Computed values

Q: What does PBEsol give for InScN2 in Cm?
A: The theoretical density is 5.292 g/cm3, the mean distance to the closest neighbouring atom is 2.105 Å, the lattice parameter a is 12.46 Å, the b-axis length is 3.538 Å, the unit-cell edge length c is 8.221 Å and the lattice angle β of the conventional cell is 102.8 °.

Task: estimate the PBE+D3(BJ)-ATM result for low cristobalite (SiO2).
Answer: hole effective mass (harmonic mean over directions) 2.045 mₑ

Q: What does LDA give for TiMoSi4 in #22 (remark: doubtful: it includes the strain energy of another functional's geometry)?
A: The E_f is -0.6 eV per atom.

Q: What does PBE give for a nanosheet of VSe2 (remark: without LO-TO splitting)?
A: The ω_max(Γ) is 339 cm-1.

Task: estimate the PBE result for MgHg2PbO4 in #47 (at 3 gigapascals).
Answer: average volume per atom 14 Å^3/atom

Q: What does r2SCAN+rVV10 give for PtSiCSn in #160 (at 16 gigapascals) (remark: without LO-TO splitting)?
A: The ω_max(Γ) is 849 cm-1.

Task: estimate the PET-MAD-S 1.6 (machine-learned potential) result for Ba2ZrTiO6 in P4/mmm (+0.5% biaxial strain in the (100) plane).
Answer: E_strained − E_unstrained 0.722 meV per atom and direction-averaged in-plane stress σ_ip (positive for tension) 1.665 GPa

Task: estimate the HSE06 result for wurtzite MgO.
Answer: calculated band gap E_g 5.1 eV
Experiment gives MgO (magnesia, Fm-3m) a band gap of 7.8 eV.

Task: estimate the PBE+D3(BJ) result for WMo2ReSe8 in #25.
Answer: average volume per atom 20 Å^3/atom

Q: What does PBE give for CoNiCu2 in #25 (under uniaxial strain of -1% in the [100] direction)?
A: The longest center-to-vertex distance in the Cu coordination polyhedron is 2.636 Å.

Q: What does GFN1-xTB (tight binding) give for a sheet of MoS2 (+0.8% biaxial strain in its plane)?
A: The E_strained − E_unstrained is 1.342 meV per atom and the mean in-plane stress (σ_xx + σ_yy)/2 (negative in compression) is 0.850 N/m.

Task: estimate the mBJ result for gamma-CsPbI3 in Pnma.
Answer: calculated minimum direct band gap 3.278 eV

Task: estimate the PBE result for Al3AsSb2 in #156.
Answer: average volume per atom 28 Å^3/atom

Q: What does PET-MAD-S 1.6 (machine-learned potential) give for Ag9InSnBi in #156 ((0001)-plane biaxial strain: +1%)?
A: The average volume per atom is 20 Å^3/atom.

Q: What does PBEsol give for InGa2N3 in #186?
A: The average volume per atom is 13 Å^3/atom.

Task: estimate the PET-MAD-S 1.6 (machine-learned potential) result for Mg2CdZnS4 in #8.
Answer: softest optical mode frequency at q = 0 (negative if unstable) 59.24 cm-1

Task: estimate the PBEsol result for Hf4Sn3 in #191.
Answer: average volume per atom 21 Å^3/atom

Task: estimate the PBE result for CsKAgScCl6 in #216.
Answer: average volume per atom 29 Å^3/atom

Task: estimate the PBE result for Ag4CuInSn2 in #6 ((010)-plane biaxial strain: -2%) (remark: doubtful).
Answer: E_strained − E_unstrained 3.827 meV per atom

Task: estimate the PBE+D3(BJ) result for V2Mo2O11 in #166 (under uniaxial strain of -0.5% in the [0001] direction).
Answer: lattice parameter a 5.432 Å, unit-cell edge length c 24.72 Å, theoretical density 3.705 g/cm3, mean distance to the closest neighbouring atom 1.774 Å, d_min(V–first shell) 1.805 Å and longest center-to-vertex distance in the V coordination polyhedron 1.928 Å

Task: estimate the PBEsol result for SrZn2As2 in #129.
Answer: theoretical density 5.905 g/cm3, mean distance to the closest neighbouring atom 2.687 Å, lattice parameter a 4.704 Å, unit-cell edge length c 9.358 Å and average first-shell bond length around the Zn site 2.583 Å

Task: estimate the RPBE result for LiAg2H6 in #150.
Answer: N(E) within ~0.2 eV of E_F 0.116 states/eV per atom

Q: What does PBEsol give for PtAl4 in #68?
A: The softest optical mode frequency at q = 0 (negative if unstable) is -47.66 cm-1.

Task: estimate the AM05 result for CoNiSnSi in #99 (-1.5% (001) biaxial strain, out-of-plane dimension fixed).
Answer: avg. Fermi velocity v_F 3.413 10⁵ m/s, E_strained − E_unstrained 7.140 meV per atom and direction-averaged in-plane stress σ_ip (positive for tension) -5.590 GPa